Computed values

We ran r2SCAN on Cd on Zn's site in wurtzite ZnO (P63mc) (charge 0) (remark: such values missed their lab check, which had only other elements) and found that its Zn 2p ΔBE (initial state, defective minus perfect crystal, 10-atom average at 3.3 Å from the defect center) is -0.01 eV and its Zn 2p initial-state CLS (binding-energy scale, perfect-crystal reference) of one atom at a distance of 5.2 Å from the defect centre is 0.06 eV.
We ran ωB97M-V//ωB97X-D3(BJ) on gaseous Zr(MeCp)(OMe) (name: methoxo(methylcyclopentadienyl)zirconium) and found that its multiplicity of the most stable spin state is 3.
We ran rev-vdW-DF2 on CH2C(C)CH* on the N-terminated ε-TaN(10-11) surface and found that its q_Bader(ads) is -1.14 e, its ΔWF on adsorption, 1.12 nm² per adsorbate is 0.06 eV and its highest harmonic wavenumber of the adsorbate is 3074 cm⁻¹.
We ran DD-RSH-CAM on La-site Ag in A-type La2O3 and found that its d_min(Ag–O), q = +2 is 1.97 Å, its off-center distance of the Ag dopant, charge state +2 is 1.01 Å, its d_min(Ag–O), q = +1 is 2.10 Å, its off-center distance of the Ag dopant, charge state +1 is 0.88 Å, its d_min(Ag–O), q = -2 is 2.34 Å and its off-center distance of the Ag dopant, charge state -2 is 0.28 Å.
When a single gas-phase pair of neutral Ne and Ni atoms (lowest electronic state found, spin-unrestricted) is calculated with scalar-relativistic CCSD(T) (remark: unlike r2SCAN's), the excess of α over β electrons at an interatomic distance of 1.6 Å is 0.00.
When the reaction Al(iPr-amd)I* → Al(iPr-amd)* + I* on Al/Co-terminated CoAl(110) (iPr-amd: N,N'-diisopropylacetamidinate) is calculated with harmonic transition-state theory on r²SCAN+rVV10//rev-vdW-DF2 (remark: the same calculation in rev-vdW-DF2 missed its lab check on barriers; a bond is so stretched that an adsorbate may be little more than its pieces; the slab's lower magnetic state isn't used), the log10 of the forward rate constant in s⁻¹ at 200 °C is 7.4, the log10 of the forward rate constant in s⁻¹ at 300 °C is 8.3 and the log10 of the forward rate constant in s⁻¹ at 400 °C is 9.0.
We ran r2SCAN on polar orthorhombic (Pca21) HfO2 with Ca on 3.12% of the cation sites and compensating vacancies on 1.56% of the O sites (stress-free, one quasi-random Hf31CaO63 cell, uniform polarization reversal with oxygen crossing the cation planes, through Pbcm) (remark: the same calculation in r2SCAN+rVV10 missed its lab check; real films switch at far lower fields) and found that its ideal coercive field from the steepest point of the switching energy profile, forward is 19.1 MV/cm and its theoretical intrinsic coercivity from the steepest slope of the polarization-reversal path, backward is 19.1 MV/cm.
We ran r²SCAN ΔSCF on r²SCAN+rVV10 geometries on a C atom (bonded to 2 H and 2 C) of intact adsorbed (2,4-dimethylpentadienyl)(ethylcyclopentadienyl)ruthenium on Ru(0001)-(2×2) with 0.25 ML of O in hcp sites (coverage 0.99 per nm²) (remark: not checked against measurements; the hole is probably overscreened in this small cell) and found that its core-level C 1s binding-energy shift (relative to C bonded to 2 H and 2 C in gaseous Ru(EtCp)(dmpd), after adding the adsorbate-free surface's work function) is 0.02 eV and its final-state (screening) part of the C 1s shift (relative to C bonded to 2 H and 2 C in gaseous Ru(EtCp)(dmpd), after adding the adsorbate-free surface's work function) is -1.53 eV.
When Si-site P in B20 CoSi (P2_13) is calculated with RPBE (remark: not checked against measurements), the trace of the relaxation volume tensor is -0.7 Å3, the slope of the defect formation energy versus biaxial strain in the (001) plane (tensile positive) is 11 meV/% and the strain derivative of the defect formation energy under uniaxial tension along [100] is 4 meV/%.
When B-doped layered hexagonal GaN (4.17% of cation sites, layers held flat) (clamped to the wurtzite phase's (0001) plane at +1% biaxial strain, one quasi-random Ga46B2N48 cell) is calculated with PBEsol (remark: not checked against measurements), the total energy relative to the wurtzite-structure film is 476.7 meV per formula unit.
We ran PBE0-D3(BJ) on the gas-phase reaction Al(acac)3 + HF → AlF(acac)2 + Hacac (acac: acetylacetonato) and found that its size of the imaginary frequency along the reaction coordinate at the transition state is 228 cm⁻¹, its F···H separation in the TS structure for the bond undergoing scission is 1.058 Å, its Al···O separation in the TS structure for the bond undergoing scission is 2.328 Å, its r‡(O···H), forming is 1.293 Å and its r‡(Al···F), forming is 1.947 Å.
We ran r²SCAN+rVV10//rev-vdW-DF2 on MoCl5 on a tetragonal MoSi2(110) surface terminated by both Mo and Si atoms (remark: the same calculation in rev-vdW-DF2 missed its lab check on binding energies) and found that its adsorption Gibbs free energy ΔG_ads(T, p) at T = 200 °C and p = 10 Pa, harmonic approximation is -4.56 eV, its adsorption Gibbs free energy ΔG_ads(T, p) at T = 300 °C and p = 10 Pa, harmonic approximation is -4.27 eV and its adsorption Gibbs free energy ΔG_ads(T, p) at T = 400 °C and p = 10 Pa, harmonic approximation is -3.97 eV.
When an O atom (bonded to Al and 2 Ru of the surface) of reacted N2O (split into N2 (on Ru) and O (on Al and Ru)) on bare RuAl(110) (coverage 1.00 per nm²) is calculated with PBEsol ΔSCF on r²SCAN+rVV10 geometries (remark: its lab check passed, but had no case like this; other products may be lower), the Fermi-referenced O 1s XPS binding energy calibrated to a single measured peak is 530.13 eV.
When a vacant O site in rutile TiO2 (charge +1, spin 1/2, about Cs symmetry, nucleus: Ti with 6 O at 1.87 to 2.02 Å, 2.82 Å from the atom with the most spin) is calculated with HSE06 (remark: the defect's images may have set the spin's place; its structure isn't quite that of the measured centre), the atomic spin population (Voronoi partitioning) is 0.097 electrons, the Ns↑ − Ns↓ in the atom's PAW sphere is 0.001 electrons, the spin-up minus spin-down p occupation in the atom's PAW sphere is 0.001 electrons and the atomic d spin population ρd (PAW sphere) is 0.097 electrons.
We ran rev-vdW-DF2 on the band of the antisymmetric deformation of CH3 bonded to C (2 modes per cell) at the reacting site after the step EtSH → SEt* + H* (EtSH dissociates at a bond to H) on bare Co(0001) (0.8 nm² cell) (remark: such values missed their lab check in r2SCAN+rVV10; the product may have lower forms) and found that its ω_harm (intensity-weighted mean) is 1428 cm⁻¹.
We ran HSE06 (partly with r²SCAN force constants) + T-matrix and Boltzmann transport on Ge-site Y in tetragonal GeO2 (charge -1, no free-carrier scattering, 1e20 defects/cm³) (remark: the same calculation in r2SCAN missed its lab check on dopants that give free carriers) and found that its mode-averaged phonon scattering rate at 1.5 THz due solely to defect-induced mass disorder is 0.0082 ns⁻¹, its mode-averaged phonon scattering rate at 2 THz due solely to defect-induced mass disorder is 0.028 ns⁻¹, its mode-averaged phonon scattering rate at 3 THz due solely to defect-induced mass disorder is 0.19 ns⁻¹, its mode-averaged phonon scattering rate at 4 THz due solely to defect-induced mass disorder is 1.2 ns⁻¹, its mode-averaged phonon scattering rate at 6 THz due solely to defect-induced mass disorder is 6.6 ns⁻¹ and its mode-averaged phonon scattering rate at 8 THz due solely to defect-induced mass disorder is 4.0 ns⁻¹.
When the gas-phase dissociation InH3(NCMe) → InH3 + MeCN (NCMe: acetonitrile) is calculated with CCSD(T)//ωB97X-D3(BJ) (remark: not checked against measurements), the bond dissociation energy D_0 is 0.54 eV.
We ran r²SCAN ΔSCF on r²SCAN+rVV10 geometries on an F atom (in C4F6, which has no bond to the surface; bonded to C; F-C 1.30 Å; one of 2 alike) of reacted octafluorocyclobutane (split into C4F6 (with no bond to the surface) and 2 × F (on Si)) on adsorbate-free Si(100) with buckled Si-Si dimers in a p(2×2) arrangement (coverage 0.85 per nm²) (remark: not checked against measurements; other products may be lower) and found that its F 1s binding-energy shift excluding final-state relaxation, relative to F bound to C in gaseous C4F8 is 0.49 eV.
When the H–Ge complex (H_i–Ge_Al) in alpha-Al2O3 (R-3c) (charge -1, C3 symmetry, local vibrational mode: the highest of 2, mainly a stretch of Ge-H) is calculated with HSE06 at r²SCAN's lattice (remark: rough, as the stretch pulls hard on its neighbours), the harmonic vibrational frequency is 2591 cm⁻¹.
We ran r2SCAN on an O atom (bonded to 1 In and 3 Zn; 2.80 Å from the defect) at interstitial H (charge +1; as a hydroxyl; nearest metals Ga at 2.5 Å, Zn at 2.5 Å, Zn at 2.5 Å, Zn at 2.6 Å and Ga at 3.0 Å) in amorphous InGaZnO4 (remark: such values missed their lab check; a learned potential made the glass) and found that its ¹⁷O quadrupolar coupling constant C_Q is 3.47 MHz and its EFG tensor asymmetry is 0.46.
We ran rev-vdW-DF2 on the reaction Ni(Me-amd)* + H* → Ni* + HMe-amd* on Ni(111) (HMe-amd: N,N'-dimethylacetamidine, Me-amd: N,N'-dimethylacetamidinate) (remark: this method missed its lab check) and found that its ETS − EIS, with the reactants adsorbed separately as the initial state is 1.21 eV.
When an In atom (bonded to 4 O and 1 H; to 6 O without the defect; 1.94 Å from the defect) at an O vacancy holding one H (charge +1; as H on metal; the missing O was bonded to 3 In; nearest metals In at 2.0 Å, In at 2.3 Å, In at 2.4 Å, In at 3.1 Å and In at 3.6 Å) in amorphous multicomponent oxide with In, Ga and Zn cations in a mole ratio of 10:1:1 is calculated with HSE06 on r²SCAN geometries (remark: such values missed their lab check, which had only other elements; a learned potential made the glass), the nuclear quadrupole interaction constant C_Q(¹¹⁵In) is -232 MHz.
When the (100) surface plane of Rh2Si (Pnma) (outer planes as cut: Si/Rh/Rh/Rh at depths of 0.0/0.3/1.1/1.3 Å, axes: 5.5 × 3.9 × 7.4 Å) is calculated with optB88-vdW//rev-vdW-DF2 (remark: not checked against measurements), the vacuum work function is 4.95 eV.
We ran r²SCAN + Boltzmann transport with a constant relaxation time on LaIr2Si2 (P4/nmm) (r2SCAN structure) (remark: this method missed its lab check on Hall coefficients for a constant mean free path; so anisotropic that a polycrystal's value can lie far from the mean) and found that its ordinary low-field Hall coefficient RH for B ∥ a at 295 K (negative for electrons) is 6.11 ×10⁻¹⁰ m³/C, its 295 K low-field ordinary Hall coefficient (B along c, electrons negative, holes positive) is 0.024 ×10⁻¹⁰ m³/C and its direction-averaged ordinary low-field Hall coefficient RH at 295 K (negative for electrons) is 4.08 ×10⁻¹⁰ m³/C.